DFT results

Calculations on glassy SiO0.32N1.12 with r2SCAN+rVV10 (remark: a learned potential made the glass) yield a Cahill-Pohl minimum thermal conductivity at 300 K of 1.5 W/(m K), a Cahill-Pohl minimum thermal conductivity at high temperature of 2.2 W/(m K), a longitudinal speed of sound of 9.28 km/s and a transverse speed of sound of 5.38 km/s.